formula, system, method, remark, result
"NH2/NH-terminated β-Si3N4(0001) (6.0 NH2/nm², 6.0 NH/nm²)", "etch step (*N)2(*NH)SnF + HF(g) + H2O(g) → (*N)2SnF2···*NH2 + H2O(g) (HF adding across the Sn-N back bond (to *NH), with H2O as the proton's relay; Sn in place of the reacting Si atom), 1.50 nm² surface cell", r2SCAN+rVV10, not checked against measurements, combined adsorption energy E_ads of both molecules in the pre-reaction complex (negative if favourable) -1.52 eV
"trimethylsilylated amorphous SiO2 (2.1 OSi(CH3)3 nm⁻², 2.1 OH nm⁻²)", "etch step (*O)3Si(OSi(CH3)3) + HF(g) + NH3(g) → (*O)2SiF(OSi(CH3)3) + *OH + NH3(g) (HF breaking the Si-O back bond, with NH3 as the proton's relay), at the silicon atom originally bound to oxygen at 1.59, 1.61, 1.65 and 1.65 Å, with the 1.61 Å bond being cleaved, 1.45 nm² slab model", HSE06-D3(BJ)//r2SCAN+rVV10 with a ωB97M-V cluster correction, not checked against measurements; one patch of a glass that a learned potential made; one site of one small amorphous model, combined adsorption energy E_ads of both molecules in the pre-reaction complex (negative if favourable) -1.31 eV; net energy change from isolated reactants to isolated products -0.10 eV; adsorbed product complex energy with respect to the isolated reactants -0.70 eV
"(100)-oriented Si0.5Ge0.5 with every surface dimer passivated as Si–OH and Ge–H, on alternate sides of the dimer row", "etch step (*Ge)(*GeH)(*Si)Si(OH) + HF(g) + HF(g) → (*Ge)(*Si)SiF(OH) + *GeH2 + HF(g) (HF breaking the Si-Ge dimer bond, with a second HF as the proton's relay), initial coordination shell of Si: O at 1.66 Å, Si at 2.36 Å, two Ge at 2.40 and 2.46 Å, rupture of the 2.46 Å bond, supercell area 1.22 nm²", RPBE//r2SCAN+rVV10, not checked against measurements; one random arrangement of the alloy, combined adsorption energy E_ads of both molecules in the pre-reaction complex (negative if favourable) -0.70 eV
"monoclinic ZrO2(-111), hydroxylated, with 2.3 terminal and 2.3 μ-OH and 2.3 H2O per nm²", "etch step *Zr + *OH + HF(g) + H2O(g) → *Zr-F + H2O(g) + H2O(g) (HF turning OH into H2O, with H2O as the proton's relay), 1.33 nm² surface cell", HSE06-D3(BJ)//r2SCAN+rVV10, not checked against measurements, "combined adsorption energy E_ads of both molecules in the pre-reaction complex (negative if favourable) -1.56 eV; net energy change from isolated reactants to isolated products -0.25 eV; ΔE_rxn (separated reactants → separated products, best site found) -0.47 eV; adsorbed product complex energy with respect to the isolated reactants -2.05 eV"
"Ge(111), with one H on each top Ge atom", "etch step (*Ge)Si(OH)3 + HF(g) + H2O(g) → *GeH + H2O(g) + SiF(OH)3(g) (HF breaking the last Si-Ge back bond, with H2O as the proton's relay), 1.25 nm² cell", r2SCAN+rVV10, not checked against measurements, combined adsorption energy E_ads of both molecules in the pre-reaction complex (negative if favourable) -1.13 eV; net energy change from isolated reactants to isolated products -1.15 eV; adsorbed product complex energy with respect to the isolated reactants -1.84 eV; energy change on desorption of both gaseous product molecules 0.69 eV
"amorphous Si2N2O surface with 1.7 NH2/nm², 3.4 OH/nm² and 3.4 NH/nm²", "etch step (*N)(*O)2SiF + HF(g) + HF(g) → (*N)(*O)SiF2 + *OH + HF(g) (HF breaking the Si-O back bond, with a second HF as the proton's relay), initial d(Si–F) = 1.59 Å, d(Si–O) = 1.62 and 1.62 Å, d(Si–N) = 1.70 Å at the reacting Si, cleaved bond 1.62 Å, cell area 1.18 nm²", rev-vdW-DF2//r2SCAN+rVV10, "not checked against measurements; one patch of a glass that a learned potential made; one site of one small amorphous model; the surface is metastable, as it has a lower form", combined adsorption energy E_ads of both molecules in the pre-reaction complex (negative if favourable) -1.47 eV